* CdK2SiTe4 [I-42m]: DFT (PBEsol) second-order elastic constant C13 9.38 GPa, second-order elastic constant C33 53.08 GPa, second-order elastic constant C44 7.99 GPa, ν_H 0.278, polycrystalline longitudinal sound velocity 2.660 km s⁻¹, transverse acoustic velocity v_T in polycrystalline form 1.476 km s⁻¹
* Pd2Cu2InSn [I4mm], (100) surface, 5.6 Å film: r2SCAN meta-GGA γ_surf 1.11 J/m²
* Al2GaB3N6 [P31m], (10-10) surface, 12.8 Å film: DFT-LDA E_vac − E_CBM 2.69 eV
* Ag3LaSb2(10-10) surface [P-3m1], 4.0 Å thick film: DFT (PBEsol) vacuum work function 4.06 eV